Computed values

1. Ba2InO3F in P4/nmm, (100) surface, 4.2 Å film: MACE-MPA-0 (machine-learned potential) surface energy 0.61 J/m2
2. NbVW2 in F-43m: LDA density of states within about 0.4 eV of the Fermi level 0.849 states/eV per atom
3. MgZrNi2Bi2 in I-42d: PET-OMat-S (machine-learned potential) shear modulus (Hill average) 50.99 GPa, Young's modulus (Hill average) 128.4 GPa, elastic constant C11 166.5 GPa, elastic constant C12 52.96 GPa, elastic constant C13 49.88 GPa, elastic constant C33 162.2 GPa
4. cubic MgYCu2 in Fm-3m, Cu-site Pd, 6.25% Pd: PBEsol density of states within about 0.4 eV of the Fermi level 0.636 states/eV per atom
5. trigonal ordered Sc0.375In0.375Al0.25N in P3m1, neutral native Al interstitial, 32-atom cell: r²SCAN+rVV10 calculated widest gap near the Fermi level 0.780 eV, calculated gap between filled and empty levels 0.000 eV
6. monoclinic Mg4CuGa in C2/c: HSE06 density of states within about 0.4 eV of the Fermi level 0.336 states/eV per atom
7. VOF in P41212, neutral V vacancy, 24-atom cell, from the pure elements: HSE06 (remark: doubtful: it includes the strain energy of another functional's geometry) formation energy 6.43 eV
8. wurtz-stannite Cu2CdSiS4, Cu-site Ca, 1 in 8: r2SCAN lattice constant a 7.824 Å, lattice constant b 6.507 Å, lattice constant c 6.244 Å, mean distance from the doped site to its 4 nearest neighbours 2.700 Å, change in volume per atom 3.939 %
9. monoclinic BaSrCuSi2O7 in P21: HSE06 mean distance from Ba to its 8 nearest neighbours 2.812 Å, mean distance from Sr to its 8 nearest neighbours 2.690 Å
10. tetragonal Ni5Cu in P4/mmm: PBEsol+DMFT largest lasting moment of a d shell in the paramagnet 0.315 μB, largest instantaneous moment of a d shell 1.041 μB, mass enhancement of the quasiparticles 2.198
11. monoclinic CaAuInGa(100) slab in C2/m, 10.4 Å film: r2SCAN work function 3.17 eV
12. tetragonal Nb2Ni in I4/mcm: PBEsol volume 15.2 Å³/atom
13. hexagonal Fe3C in P6322, neutral missing Fe atom, 24-atom cell: HSE06 density of states within about 0.4 eV of the Fermi level 0.295 states/eV per atom, spin polarisation near the Fermi level -42.51 %, net spin moment of the cell 44.83 μB, largest spin moment on one atom 2.897 μB
14. rhombohedral LiInSe2(10-10) slab in R-3m, 7.9 Å film: HSE06 calculated band gap 0.00 eV; vs experimental value: bulk LiInSe2 (Pna21): band gap 2.85 eV
15. LiNb2O4 in Pnnm, neutral Nb vacancy, 28-atom cell: PBEsol mean outward shift of the defect site's first shell of neighbours 0.108 Å, largest shift of a host atom 1.762 Å
16. monoclinic Ti3Cu2Al4 in C2/m: LDA (remark: doubtful: it includes the strain energy of another functional's geometry) formation energy -0.36 eV/atom